{"compound": "VAl5", "space_group": "P6322", "method": "SCAN+rVV10", "DOS near EF (about ±0.4 eV) [states/eV per atom]": 0.554}
{"compound": "La₃Cd₂", "space_group": "I4/mmm, no. 139", "method": "HSE06", "DOS near EF (about ±0.4 eV) [states/eV per atom]": 0.972, "maximum phonon frequency at Γ (simulation cell) [cm-1]": 124.5}
{"compound": "Sr₄Pt", "space_group": "P2/m, no. 10", "method": "MS-B86bl", "DOS near EF (about ±0.4 eV) [states/eV per atom]": 0.797}
{"compound": "ZrTe", "space_group": "P4/nmm, no. 129", "method": "optB88-vdW", "DOS near EF (about ±0.4 eV) [states/eV per atom]": 0.634}
{"compound": "Fe₂CoPt₆Ni₃", "space_group": "C2/m, no. 12", "method": "PBEsol", "DOS near EF (about ±0.4 eV) [states/eV per atom]": 1.080, "spin polarisation near the Fermi level [%]": -49.73, "GH [GPa]": 108.2, "modulus of elasticity (Hill average) [GPa]": 282.9, "maximum phonon frequency at Γ (simulation cell) [cm-1]": 248.6, "largest local magnetic moment (spin contribution) [μB]": 3.129}
{"compound": "LaAu₂Zn₂", "space_group": "Fmmm, no. 69", "method": "PBEsol", "DOS near EF (about ±0.4 eV) [states/eV per atom]": 0.544}
{"compound": "Ti₂AlAg", "space_group": "P4/mmm, no. 123", "method": "r2SCAN", "DOS near EF (about ±0.4 eV) [states/eV per atom]": 1.087, "maximum phonon frequency at Γ (simulation cell) [cm-1]": 317.1, "energy of mixing ΔE_mix (reference states: TiAl and TiAg, both in space group P4/mmm) [meV per atom]": 7.185}
{"compound": "CsCoS₂", "space_group": "Immm, no. 71", "method": "AM05", "DOS near EF (about ±0.4 eV) [states/eV per atom]": 0.967, "spin polarisation near the Fermi level [%]": -10.21, "largest local magnetic moment (spin contribution) [μB]": 0.683}
{"compound": "Sn₇Pb", "space_group": "P4̄3m, no. 215", "method": "PBEsol", "DOS near EF (about ±0.4 eV) [states/eV per atom]": 0.122, "GH [GPa]": 19.92, "modulus of elasticity (Hill average) [GPa]": 51.17, "maximum phonon frequency at Γ (simulation cell) [cm-1]": 177.6, "alloy formation energy referenced to the Fd3̄m phases of tin and lead [meV per atom]": 11.38, "Poisson's ratio (Voigt–Reuss–Hill average)": 0.284}
{"compound": "CuBi2CrO6", "space_group": "C2/m", "method": "LDA+U", "remark": "doubtful", "DOS near EF (about ±0.4 eV) [states/eV per atom]": 0.246, "spin polarisation near the Fermi level [%]": 82.00, "largest local magnetic moment (spin contribution) [μB]": 2.301}
{"compound": "Pb₃Si₄", "space_group": "R3̄m, no. 166", "method": "PBEsol", "DOS near EF (about ±0.4 eV) [states/eV per atom]": 0.158, "GH [GPa]": 26.82, "modulus of elasticity (Hill average) [GPa]": 68.29, "C11 [GPa]": 89.92, "C12 [GPa]": 34.09, "C13 [GPa]": 26.80}
{"compound": "Ca5NbO6", "space_group": "C2/m", "system": "+1.2% uniaxial strain along [100]", "method": "HLE17", "DOS near EF (about ±0.4 eV) [states/eV per atom]": 0.550}